compound	system	functional	remark	result
wurtzite Al0.67Sc0.33N doped with 8.33% Y on the cation sites	(0001) film at +2% biaxial strain, one quasi-random Al28Sc16Y4N48 cell, single domain	r2SCAN meta-GGA	not checked against measurements	piezoelectric coefficient e33 3.20 C/m2; piezoelectric coefficient e31 -0.70 C/m2; piezoelectric coefficient e15 -0.13 C/m2; effective e31 of a clamped film -3.26 C/m2
Hf-substituted wurtzite Zn0.67Mg0.33O (cation-site fraction 4.17%) with compensating cation vacancies (cation-site fraction 4.17%)	stress-free, one quasi-random Zn28Mg16Hf2O48 cell, single domain	DFT-LDA	not checked against measurements	piezoelectric coefficient e33 1.78 C/m2; piezoelectric coefficient e31 -0.51 C/m2; piezoelectric coefficient e15 -0.39 C/m2; effective e31 of a clamped film -1.94 C/m2
wurtzite GaN co-doped with Mg (12.5% of cation sites) and Zr (12.5% of cation sites)	stress-free, one quasi-random Ga36Mg6Zr6N48 cell, single domain	DFT-LDA	not checked against measurements	piezoelectric coefficient e33 1.85 C/m2; piezoelectric coefficient e31 -0.61 C/m2; piezoelectric coefficient e15 -0.30 C/m2; effective e31 of a clamped film -1.43 C/m2
wurtzite GaN co-doped with Zn (12.5% of cation sites) and Si (12.5% of cation sites)	stress-free, one quasi-random Ga36Zn6Si6N48 cell, single domain	r2SCAN+rVV10	not checked against measurements	piezoelectric coefficient e33 0.74 C/m2; piezoelectric coefficient e31 -0.43 C/m2; piezoelectric coefficient e15 -0.30 C/m2; effective e31 of a clamped film -0.62 C/m2
FE-phase HfO2 (Pca21) with [Y] = 6.25% of cation sites, compensating [V_O] = 1.56% of O sites and the dopants filling consecutive cation c-planes one by one	stress-free, Hf30Y2O63 cell, single domain, axis 1 the long one and 3 along the polarization as counted from fluorite	r2SCAN+rVV10	not checked against measurements	piezoelectric coefficient e33 -1.39 C/m2; piezoelectric coefficient e31 -1.37 C/m2; piezoelectric coefficient e32 -1.48 C/m2; piezoelectric coefficient e15 -0.17 C/m2; piezoelectric coefficient e24 0.61 C/m2
polar orthorhombic (Pca21) ZrO2 with Gd on 6.25% of the cation sites, Ti on 3.12% of the cation sites and compensating vacancies on 1.56% of the O sites	stress-free, one quasi-random Zr29Gd2TiO63 cell, single domain, axis 1 the long one and 3 along the polarization as counted from fluorite	r2SCAN+rVV10	not checked against measurements	piezoelectric coefficient e33 -1.45 C/m2; piezoelectric coefficient e31 -1.57 C/m2; piezoelectric coefficient e32 -1.78 C/m2; piezoelectric coefficient e15 -0.18 C/m2; piezoelectric coefficient e24 0.78 C/m2
aluminum-doped HfO2 in the polar Pca2_1 phase, Al on 12.5% of cation sites with compensating V_O on 3.12% of O sites	(111) film at 0% biaxial strain, one quasi-random Hf28Al4O62 cell, single domain, axis 1 the long one and 3 along the polarization as counted from fluorite	r2SCAN+rVV10	not checked against measurements; a more distorted form of the stress-free polar phase is lower	piezoelectric coefficient e33 -2.47 C/m2; piezoelectric coefficient e31 -2.36 C/m2; piezoelectric coefficient e32 -1.77 C/m2; piezoelectric coefficient e15 -0.25 C/m2; piezoelectric coefficient e24 0.43 C/m2
barium-doped Hf0.5Zr0.5O2 in the polar Pca2_1 phase, Ba on 6.25% of cation sites with compensating V_O on 3.12% of O sites	(111) film at -2% biaxial strain, one quasi-random Hf15Zr15Ba2O62 cell, single domain, axis 1 the long one and 3 along the polarization as counted from fluorite	DFT (PBEsol)	not checked against measurements	piezoelectric coefficient e33 -2.83 C/m2; piezoelectric coefficient e31 -1.45 C/m2; piezoelectric coefficient e32 -2.96 C/m2; piezoelectric coefficient e15 -0.37 C/m2; piezoelectric coefficient e24 0.56 C/m2
wz-Al0.67Sc0.33N containing substitutional C and O at anion-site fractions of 4.17% and 4.17%, respectively	stress-free, one quasi-random Al32Sc16C2N44O2 cell, single domain	HSE06 hybrid DFT	not checked against measurements	piezoelectric coefficient e33 2.63 C/m2; piezoelectric coefficient e31 -0.74 C/m2; piezoelectric coefficient e15 -0.23 C/m2; effective e31 of a clamped film -2.38 C/m2
Pca21-phase HfO2 with tin on 6.25% of its cation sites and charge-uncompensated vacancies on 1.56% of its O sites	stress-free, one quasi-random Hf30Sn2O63 cell, single domain, axis 1 the long one and 3 along the polarization as counted from fluorite	r2SCAN meta-GGA	not checked against measurements	piezoelectric coefficient e33 -1.30 C/m2; piezoelectric coefficient e31 -2.23 C/m2; piezoelectric coefficient e32 -1.63 C/m2; piezoelectric coefficient e15 -0.37 C/m2; piezoelectric coefficient e24 0.57 C/m2
wurtzite GaN doped with 4.17% B on the cation sites	(0001) film at -3% biaxial strain, one quasi-random Ga46B2N48 cell, single domain	r2SCAN+rVV10	not checked against measurements	piezoelectric coefficient e33 0.39 C/m2; piezoelectric coefficient e31 -0.71 C/m2; piezoelectric coefficient e15 -0.46 C/m2; effective e31 of a clamped film -0.80 C/m2
yttrium-doped ZrO2 in the polar Pca2_1 phase, Y on 6.25% of cation sites with compensating V_O on 1.56% of O sites	(001) film at +1% biaxial strain, one quasi-random Zr30Y2O63 cell, single domain, axis 1 the long one and 3 along the polarization as counted from fluorite	r2SCAN+rVV10	not checked against measurements	piezoelectric coefficient e33 -1.79 C/m2; piezoelectric coefficient e31 -1.86 C/m2; piezoelectric coefficient e32 -1.85 C/m2; piezoelectric coefficient e15 -0.31 C/m2; piezoelectric coefficient e24 0.63 C/m2
polar orthorhombic Hf0.5Zr0.5O2 with Ti substituting for 12.5% of the cations	(001) film at +2% biaxial strain, one quasi-random Hf14Zr14Ti4O64 cell, single domain, axis 1 the long one and 3 along the polarization as counted from fluorite	r2SCAN+rVV10	not checked against measurements	piezoelectric coefficient e33 -3.52 C/m2; piezoelectric coefficient e31 -6.14 C/m2; piezoelectric coefficient e32 -3.68 C/m2; piezoelectric coefficient e15 -0.83 C/m2; piezoelectric coefficient e24 0.29 C/m2
polar orthorhombic (Pca21) HfO2 with Ca on 3.12% of the cation sites and compensating vacancies on 1.56% of the O sites	stress-free, one quasi-random Hf31CaO63 cell, single domain, axis 1 the long one and 3 along the polarization as counted from fluorite	r2SCAN meta-GGA	not checked against measurements	piezoelectric coefficient e33 -1.17 C/m2; piezoelectric coefficient e31 -1.62 C/m2; piezoelectric coefficient e32 -1.44 C/m2; piezoelectric coefficient e15 -0.26 C/m2; piezoelectric coefficient e24 0.57 C/m2
polar orthorhombic (Pca21) ZrO2 with Ga on 6.25% of the cation sites and compensating vacancies on 1.56% of the O sites	(111) film at 0% biaxial strain, one quasi-random Zr30Ga2O63 cell, single domain, axis 1 the long one and 3 along the polarization as counted from fluorite	r2SCAN+rVV10	not checked against measurements	piezoelectric coefficient e33 -1.41 C/m2; piezoelectric coefficient e31 -1.30 C/m2; piezoelectric coefficient e32 -2.02 C/m2; piezoelectric coefficient e15 -0.20 C/m2; piezoelectric coefficient e24 0.99 C/m2
polar orthorhombic (Pca21) HfO2 with Gd on 6.25% of the cation sites and F on 3.12% of the anion sites	stress-free, one quasi-random Hf30Gd2O62F2 cell, single domain, axis 1 the long one and 3 along the polarization as counted from fluorite	DFT-LDA	not checked against measurements	piezoelectric coefficient e33 -1.41 C/m2; piezoelectric coefficient e31 -1.22 C/m2; piezoelectric coefficient e32 -1.28 C/m2; piezoelectric coefficient e15 -0.14 C/m2; piezoelectric coefficient e24 0.73 C/m2
polar orthorhombic (Pca21) HfO2 with N on 9.38% of the anion sites and compensating vacancies on 4.69% of the O sites	stress-free, Hf32O55N6 cell, single domain, axis 1 the long one and 3 along the polarization as counted from fluorite	r2SCAN meta-GGA	not checked against measurements	piezoelectric coefficient e33 -0.21 C/m2; piezoelectric coefficient e31 -1.09 C/m2; piezoelectric coefficient e32 -0.93 C/m2; piezoelectric coefficient e15 -0.05 C/m2; piezoelectric coefficient e24 0.69 C/m2
wurtzite GaN doped with 50% Sc on the cation sites	(0001) film at -1% biaxial strain, one quasi-random Ga24Sc24N48 cell, single domain	r2SCAN+rVV10	not checked against measurements	piezoelectric coefficient e33 2.25 C/m2; piezoelectric coefficient e31 -0.63 C/m2; piezoelectric coefficient e15 -0.24 C/m2; effective e31 of a clamped film -2.35 C/m2
wurtzite AlN doped with 8.33% Sc on the cation sites	stress-free, one quasi-random Al44Sc4N48 cell, single domain	HSE06 hybrid DFT	-	piezoelectric coefficient e33 1.77 C/m2; piezoelectric coefficient e31 -0.64 C/m2; piezoelectric coefficient e15 -0.30 C/m2; effective e31 of a clamped film -1.29 C/m2
La,Ti-codoped polar orthorhombic (Pca2_1) ZrO2 with La on 6.25% and Ti on 3.12% of the cation sites and compensating vacancies on 1.56% of the O sites	stress-free, one quasi-random Zr29La2TiO63 cell, single domain, axis 1 the long one and 3 along the polarization as counted from fluorite	HSE06 hybrid DFT	not checked against measurements	piezoelectric coefficient e33 -1.52 C/m2; piezoelectric coefficient e31 -2.26 C/m2; piezoelectric coefficient e32 -1.91 C/m2; piezoelectric coefficient e15 -0.41 C/m2; piezoelectric coefficient e24 0.60 C/m2
wurtzite Ga0.75Sc0.25N doped with 4.17% In on the cation sites	stress-free, one quasi-random Ga34Sc12In2N48 cell, single domain	HSE06 hybrid DFT	not checked against measurements	piezoelectric coefficient e33 1.45 C/m2; piezoelectric coefficient e31 -0.50 C/m2; piezoelectric coefficient e15 -0.27 C/m2; effective e31 of a clamped film -1.13 C/m2
lanthanum-doped ZrO2 in the polar Pca2_1 phase, La on 6.25% of cation sites with compensating V_O on 1.56% of O sites	stress-free, one quasi-random Zr30La2O63 cell, single domain, axis 1 the long one and 3 along the polarization as counted from fluorite	HSE06 hybrid DFT	not checked against measurements	piezoelectric coefficient e33 -1.41 C/m2; piezoelectric coefficient e31 -2.01 C/m2; piezoelectric coefficient e32 -1.82 C/m2; piezoelectric coefficient e15 -0.42 C/m2; piezoelectric coefficient e24 0.58 C/m2
polar orthorhombic (Pca21) ZrO2 with Ba on 6.25% of the cation sites and compensating vacancies on 3.12% of the O sites	(001) film at +2% biaxial strain, one quasi-random Zr30Ba2O62 cell, single domain, axis 1 the long one and 3 along the polarization as counted from fluorite	r2SCAN+rVV10	not checked against measurements	piezoelectric coefficient e33 -2.41 C/m2; piezoelectric coefficient e31 -2.97 C/m2; piezoelectric coefficient e32 -2.94 C/m2; piezoelectric coefficient e15 -0.77 C/m2; piezoelectric coefficient e24 0.26 C/m2
polar orthorhombic (Pca21) ZrO2 with Sr on 3.12% of the cation sites and compensating vacancies on 1.56% of the O sites	(001) film at -2% biaxial strain, one quasi-random Zr31SrO63 cell, single domain, axis 1 the long one and 3 along the polarization as counted from fluorite	DFT-LDA	not checked against measurements; functionals disagree widely	piezoelectric coefficient e33 -1.30 C/m2